Calculated properties

Within rev-vdW-DF2//r²SCAN+rVV10, the reaction Co(CO)3(NO) → Co(CO)2(NO)* + CO* at a full inhibitor layer of (dimethylamino)trimethylsilane (bound by SiMe3(NMe2) → SiC5H14N* + ½ H2; 1.9 per nm²), less one molecule per cell, on pristine Ru(0001) (1.57 nm² surface unit cell) (remark: not checked against measurements; an unconfirmed saddle) is found to have an apparent activation energy relative to the separated reactants of -3.75 eV and a ΔE<sub>TS</sub> = E<sub>TS</sub>(with inhibitor) − E<sub>TS</sub>(without inhibitor), best site on each surface of -0.39 eV.